At the r²SCAN level, Sc3GeB(110) surface (Pm-3m) shows an E_surf of 1.41 J/m2.